First-principles data

reaction Ru(C6H6)(chd)(g) + 5 CH3CH(CH3)OH(g) → Ru(s) + 5 CH3C(CH3)O(g) + 6 C2H4(g), chd: 1,3-cyclohexadiene by ωB97M(2) with measured sublimation enthalpies (remark: the same calculation in ωB97M-V missed its lab check) => enthalpy of reaction at 298 K 4.15 eV
reaction Mo(N(CH3)2)4(g) + 8 H2O(g) → Mo(s) + 8 CO(g) + 20 H2(g) + 2 N2(g) by CCSD(T) with measured sublimation enthalpies => enthalpy of reaction at 298 K 9.55 eV